DFT results

Compound  Space group  System  Functional  Remark  Result
triclinic ordered Mg₂In₂.₅Ga₀.₅  P1̄, no. 2  -  r2SCAN+D3(BJ)  -  density of states within about 0.4 eV of the Fermi level 0.365 states/eV per atom
trigonal YIrBi  P31m, no. 157  -  r2SCAN-L  -  density of states within about 0.4 eV of the Fermi level 0.488 states/eV per atom
tetragonal ZrTaIr₆  P4/mmm, no. 123  Vac_Ir⁰ (site 1 of 2), cell size N_atoms = 32  DFT-PBEsol  -  density of states within about 0.4 eV of the Fermi level 0.644 states/eV per atom
tetragonal Ba₂CaAu  P4/mmm, no. 123  Vac_Ca⁰, cell size N_atoms = 32  DFT (r2SCAN)  -  density of states within about 0.4 eV of the Fermi level 1.011 states/eV per atom
rhombohedral Sc₂PSe  R3̄m, no. 166  -  DFT-PBEsol  -  density of states within about 0.4 eV of the Fermi level 0.376 states/eV per atom
Mn5Fe2  C2/c  -  hybrid DFT (HSE06)  -  density of states within about 0.4 eV of the Fermi level 0.772 states/eV per atom
corundum-type V2O3  R-3c  Zr substituting for V, 1 in 16  DFT-PBEsol  -  density of states within about 0.4 eV of the Fermi level 0.555 states/eV per atom; spin polarisation near the Fermi level 27.12 %; net spin moment of the cell 16.22 μB; largest spin moment on one atom 1.019 μB
Cs3KHf4Te8  R3m  -  hybrid DFT (HSE06)  -  density of states within about 0.4 eV of the Fermi level 0.404 states/eV per atom; energy of mixing from KHfTe2 and CsHfTe2 in the R3m structure 6.961 meV/atom
tetragonal Zr₂AgAl  P4/mmm, no. 123  Zn_Al, on 1 of 8 sublattice sites  DFT-PBEsol  -  density of states within about 0.4 eV of the Fermi level 0.749 states/eV per atom
monoclinic TaTe₂  C2/m, no. 12  P_Te (site 2 of 3), on 1 of 18 sublattice sites  SOGGA  doubtful: the cells may differ in a second way, such as a distortion that only some of them made, so their differences needn't come from the stated change  density of states within about 0.4 eV of the Fermi level 0.397 states/eV per atom
delafossite PdCoO₂  -  Sc_Co, on 1 of 7 sublattice sites  DFT-PBEsol  -  density of states within about 0.4 eV of the Fermi level 0.358 states/eV per atom
LaRhNiGa2  P4/nmm  -  DFT-PBEsol  -  density of states within about 0.4 eV of the Fermi level 0.598 states/eV per atom
PtNi2Ag3O6  C2/m  neutral O vacancy (site 1 of 2), 36-atom cell  DFT-PBEsol  -  density of states within about 0.4 eV of the Fermi level 0.361 states/eV per atom; spin polarisation near the Fermi level 47.23 %; net spin moment of the cell 8.783 μB; largest spin moment on one atom 1.238 μB
hexagonal NbNi₇  P6̄m2, no. 187  -  hybrid DFT (HSE06)  doubtful: the average over energy may be far from the value at the Fermi level itself, and can even change the other way  density of states within about 0.4 eV of the Fermi level 0.708 states/eV per atom
monoclinic Y₄CNSe₂  P2/m, no. 10  -  HSEsol  -  density of states within about 0.4 eV of the Fermi level 0.212 states/eV per atom
tetragonal Ti₂Ag  I4/mmm, no. 139  Na_Ti, on 1 of 18 sublattice sites  r2SCAN+SOC  -  density of states within about 0.4 eV of the Fermi level 0.693 states/eV per atom